Calculated properties

- NiCuAl<sub>3</sub> in P3m1, pressure: 2.5 GPa: GGA-PBEsol (V − V<sub>0</sub>)/V<sub>0</sub> -1.844 %